First-principles data

transition-state theory on r2SCAN+rVV10 gives the reaction [C4H10Si]H* + MoCl5 → [C4H10Si]MoCl4* + HCl at a full inhibitor layer of butylsilane (bound by SiH3(nBu) → SiC4H11* + ½ H2; 5.6 per nm²), less one molecule per cell, on bare TiN(100) (1.78 nm² cell, gas at 10 Pa) (remark: not checked against measurements; a lower path may exist; from a constrained structure, not a true saddle; other bonds change too; the adsorbed precursor is ionized, so this holds only at about one per cell; the true top may be higher; with estimated vibrations) a log10 of the net rate per site in s⁻¹, ignoring competing reactions (250 °C) of -21.7, a log10 of the net rate per site in s⁻¹, ignoring competing reactions (400 °C) of -17.4 and a log10 of the net rate per site in s⁻¹, ignoring competing reactions (550 °C) of -14.6. optB88-vdW//r2SCAN+rVV10 predicts that the reaction [C8H17S]* + HfCp(NMe2)3 → NMe2* + [C8H17S]Hf(C5H5)(NMe2)2 (HfCp(NMe2)3 = (cyclopentadienyl)tris(dimethylamido)hafnium) at a full inhibitor layer of 1-octanethiol (bound by OctSH + OH* → C8H17S* + H2O; 4.2 per nm²), less one molecule per cell, on amorphous HfO2 with 6.7 OH per nm² (1.19 nm² cell) (remark: not checked against measurements; one patch of a glass that a learned potential made) has a reaction energy (from the separated reactants to the adsorbed products) of -0.77 eV. optB88-vdW//r2SCAN+rVV10 predicts that an inhibitor layer of (dimethylamino)dimethyl(3,3,3-trifluoropropyl)silane (bound by SiMe2(C2H4CF3)(NMe2) → SiC7H15NF3* + ½ H2) on bare molybdenum(110) (1.54 nm² surface unit cell) (remark: r2SCAN+rVV10 missed its lab check on layers' densities and losses) has a saturation coverage (until sites run out or further molecules gain over 1.1 eV less than the first) of 2.0 molecules per nm². HSE06-D3(BJ)//r2SCAN+rVV10 gives the reaction RuCpEt(CO)2 → Ru(C5H5)Et(CO)* + CO (RuCpEt(CO)2 = dicarbonyl(cyclopentadienyl)(ethyl)ruthenium) at a full inhibitor layer of acetic acid (bound by AcOH + OH* → C2H3O2* + H2O; 3.4 per nm²) on amorphous SiO₂ with 4.1 OH/nm² (1.45 nm² surface unit cell) (remark: not checked against measurements; an unconfirmed saddle; one patch of a glass that a learned potential made; the slab has a lower form) a transition-state energy (relative to the separated reactants) of 1.61 eV, an activation barrier (from the adsorbed state) of 2.36 eV and a shift of the transition-state energy by the inhibitor (inhibited less uninhibited surface, each at its best site) of 0.31 eV. transition-state theory on r2SCAN+rVV10 predicts that the reaction Ru(dmbd)(CO)3 → Ru(dmbd)(CO)2* + CO* (Ru(dmbd)(CO)3 = tricarbonyl(2,3-dimethylbutadiene)ruthenium) on Ru(0001), with a full layer of H in fcc hollows (1.01 nm² cell, gas at 10 Pa) (remark: this method missed its lab check on sticking probabilities; another reaction may be faster; the product can fall back, so it assumes a further step that takes 1 s; the saddle may be that of another motion; with estimated vibrations) has a log10 of the net rate per site in s⁻¹, ignoring competing reactions (150 °C) of -7.5, a log10 of the net rate per site in s⁻¹, ignoring competing reactions (250 °C) of -8.3, a log10 of the net rate per site in s⁻¹, ignoring competing reactions (350 °C) of -8.9 and a log10 of the net rate per site in s⁻¹, ignoring competing reactions (450 °C) of -9.2. transition-state theory on r2SCAN+rVV10 predicts that the reaction WF6 → WF5* + F* at a full inhibitor layer of aniline (bound by aniline → C6H6N* + ½ H2; 2.7 per nm²) on bare tungsten(110) (1.48 nm² slab cell, gas phase at 10 Pa) (remark: not checked against measurements; from a constrained structure, not a true saddle; the adsorbed precursor is ionized, so this holds only at about one per cell; the inhibitors move aside, over an unknown barrier; the product can fall back, so it assumes a further step that takes 1 s; the top may be a constrained point on the way into the layer; with estimated vibrations) has a log10 of the net rate per site in s⁻¹, ignoring competing reactions (250 °C) of -4.7, a log10 of the net rate per site in s⁻¹, ignoring competing reactions (400 °C) of -6.5 and a log10 of the net rate per site in s⁻¹, ignoring competing reactions (550 °C) of -7.6. transition-state theory on ωB97M-V//r2SCAN+rVV10 gives the reaction Ge-H* + Hf(NEtMe)4 → Ge-Hf(NEtMe)3* + HNEtMe (Hf(NEtMe)4 = tetrakis(ethylmethylamido)hafnium) on 2×1 reconstruction of the Si₀.₅Ge₀.₅ (100) surface terminated with one hydrogen per dimerized atom (1.22 nm² slab cell, gas phase at 10 Pa) (remark: r2SCAN+rVV10 missed its lab check on sticking probabilities; crowded by its periodic images; one random arrangement of the alloy) a Arrhenius activation energy of the reaction from the adsorbed state (250 °C) of 0.57 eV, a log10 of the rate constant of the reaction from the adsorbed state in s⁻¹ (250 °C) of 7.5, a log10 of the reverse rate constant in s⁻¹ (250 °C) of 9.7 and a log10 of the reaction probability per collision (250 °C) of -3.1. optB88-vdW//r2SCAN+rVV10 gives the reaction Ru(chd)(CO)3 → RuC9H8O3* (in which its C bonds to the surface's O; Ru(chd)(CO)3 = tricarbonyl(1,3-cyclohexadiene)ruthenium) on disordered RuO2 layer on Ru(0001), with 3.8 OH per nm² (a model of ruthenium's native oxide) (1.57 nm² cell) (remark: not checked against measurements; its electronic state is in doubt; one patch of a glass that a learned potential made) a reaction energy (from the separated reactants to the adsorbed products) of -1.46 eV. transition-state theory on optB88-vdW//r2SCAN+rVV10 predicts that (cyclopentadienyl)indium adsorbed on a full inhibitor layer of aniline (bound by aniline + OH* → C6H6N* + H2O; 4.5 per nm²), less one molecule per cell, on amorphous Al₂O₃ with 7.2 OH/nm² (1.11 nm² slab cell, gas phase at 10 Pa) (remark: not checked against measurements; one patch of a glass that a learned potential made; the slab has a lower form; with estimated vibrations) has a log10 of the equilibrium fractional coverage by the intact molecule, ignoring reactions (250 °C) of -7.7. optB88-vdW//r2SCAN+rVV10 gives the reaction Ru(C6H6)(chd) → Ru(chd)* + C6H6* (Ru(C6H6)(chd) = (benzene)(1,3-cyclohexadiene)ruthenium) on bare Cu(111) (0.88 nm² cell) (remark: not checked against measurements) a reaction energy (from the separated reactants to the adsorbed products) of -0.66 eV. r2SCAN+rVV10 gives the reaction [C5H14NSi]* + HfCl4 → Cl* + [C5H14NSi]HfCl3* at a full inhibitor layer of (dimethylamino)trimethylsilane (bound by SiMe3(NMe2) → SiC5H14N* + ½ H2; 2.0 per nm²) on bare rhodium(111) (0.99 nm² surface unit cell) (remark: r2SCAN+rVV10's magnetism here may be an artefact) a Bader charge of the reacting Rh atom at the transition state of -0.06 e, a Bader charge of the reacting N atom at the transition state of -1.45 e, a Bader charge of the reacting Hf atom at the transition state of 2.39 e and a Bader charge of the reacting Cl atom at the transition state of -0.59 e. optB88-vdW//r2SCAN+rVV10 gives the reaction Ru(acac)2* + H2 → RuH(acac)* + Hacac on amorphous Ta2O5 with 4.7 OH per nm², carrying the product of O-H* + Ru(acac)3 → O-Ru(acac)2* + Hacac (1.27 nm² cell) (remark: not checked against measurements; a higher saddle may lie on the way; a structure isn't fully relaxed; an unconfirmed saddle; one patch of a glass that a learned potential made; the slab has a lower form) a transition-state energy (relative to the separated reactants) of 0.84 eV.